α-LiAlO₂ (R3̄m, #166); PBE+D3(BJ); theoretical Eg 6.12 eV